HSE run on Al8SbAs7 (F-43m), O on Sb's site, an ordered alloy finished: distance from the O atom to its nearest neighbour, Al (charge +1) = 1.93 Å, displacement of the O atom from the lattice site (charge +1) = 0.56 Å, distance from the O atom to its nearest neighbour, Al (charge 0) = 1.91 Å, displacement of the O atom from the lattice site (charge 0) = 0.68 Å, distance from the O atom to its nearest neighbour, Al (charge -1) = 1.84 Å, displacement of the O atom from the lattice site (charge -1) = 0.85 Å